{"formula": "Al1 Pd1 Rh1 Zn1", "sg": "P4mm", "xc": "DFT (r2SCAN)", "average Rh Bader charge [e]": -1.41, "average Pd Bader charge [e]": -1.05, "average Zn Bader charge [e]": 0.44, "average Al Bader charge [e]": 2.03}
{"formula": "Mo3 Pt1 Rh6", "sg": "P2₁/m", "xc": "DFT (r2SCAN)", "average Mo Bader charge [e]": 0.86, "average Rh Bader charge [e]": -0.35, "average Pt Bader charge [e]": -0.46}